Calculated properties

Compound, Space group, Theory, Remark, Result
Mn2Rh3Ge, P63/mmc, DFT-HSE06, not the ground state, formation energy -0.50 eV per atom
MgNiO2, P4/mmm, DFT-r2SCAN, -, theoretical density 5.200 g cm⁻³; mean nearest-neighbor separation 2.091 angstrom; a-axis lattice constant 2.963 angstrom; c-axis length 4.182 angstrom; average nearest-neighbor distance at the 4-coordinate Ni site 2.093 angstrom